Computed values

| Compound | Symmetry | Functional | Result |
|---|---|---|---|
| tetragonal Mn2Cu10Sb4S13 | I-42m | r²SCAN | electron effective mass in the ab plane 0.68 mₑ; m_e* along c 2.7 mₑ |
| monoclinic thallium zinc phosphate | P21 | r²SCAN | electron mass 11° off the a-axis 0.66 mₑ; effective mass of electrons along the crystallographic b axis 0.76 mₑ; effective electron mass at 11° to the ab-plane normal 0.85 mₑ |
| Y5O4(SeO3)2Br3 | C2/m | r²SCAN | effective mass of electrons along the crystallographic b axis 0.84 mₑ; effective electron mass at 3° to the ab-plane normal 1.8 mₑ; electron mass 3° off the a-axis 19 mₑ |
| Na3BaSr2BiSb2 | Amm2 | r2SCAN+rVV10 | m_e*[100] 0.14 mₑ; m_e* along c 0.89 mₑ; effective mass of electrons along the crystallographic b axis 1.2 mₑ |
| rhombohedral HgLa7Br12 | R-3 | r2SCAN+rVV10 | electron effective mass in the ab plane 29 mₑ; m_e* along c 0.14 mₑ |
| orthorhombic CoTe2O5 | Pnma | r2SCAN+U | effective mass of electrons along the crystallographic b axis 1.1 mₑ; m_e*[100] 1.1 mₑ; m_e* along c 21 mₑ |
| Li5GaO4 | Pbca | r²SCAN | effective mass of electrons along the crystallographic b axis 0.57 mₑ; m_e*[100] 0.57 mₑ; m_e* along c 0.58 mₑ |
| monoclinic C17H16O4S2 | C2/c | r2SCAN+rVV10 | effective mass of electrons along the crystallographic b axis 3.1 mₑ; m_e* along c 4.3 mₑ; effective electron mass along a* 45 mₑ |
| tetragonal TiLi2GeO5 | P4/nmm | r²SCAN | electron effective mass in the ab plane 2.9 mₑ; m_e* along c 9.0 mₑ |
| monoclinic C13H9BrN2O2 | P21 | r2SCAN+rVV10 | effective mass of electrons along the crystallographic b axis 5.1 mₑ; electron mass 6° off the a-axis 8.5 mₑ; effective electron mass at 6° to the ab-plane normal 23 mₑ |
| rhombohedral neodymium triformate | R3m | r²SCAN | electron effective mass in the ab plane 1.3 mₑ; m_e* along c 1.6 mₑ |
| trigonal rubidium iron molybdate | P-3m1 | r2SCAN+U | electron effective mass in the ab plane 2.2 mₑ |